DFT results

cubic SrO (100) deposited on orthorhombic Ca₂SiO₄ (100) by r2SCAN+rVV10 with HSE06 band edges → Ev(SrO) - Ev(Ca₂SiO₄) 1.27 eV, Ec(SrO) - Ec(Ca₂SiO₄) 0.114 eV